Calculations on an H atom (neighbours In at 1.68 Å (which has 3 O); nearest O at 2.36 and 2.58 Å) at an O vacancy holding one H (charge 0; as H on metal; the missing O was bonded to 2 In and 1 Zn; nearest metals In at 1.9 Å, In at 2.3 Å, Zn at 2.4 Å, In at 3.2 Å and Zn at 3.3 Å) in low-density amorphous InGaZnO4 (5.53 g/cm³) with r2SCAN (remark: a learned potential made the glass; this form is never the stable one in HSE06) yield a s-orbital spin population in the atom's PAW sphere of 0.019 electrons.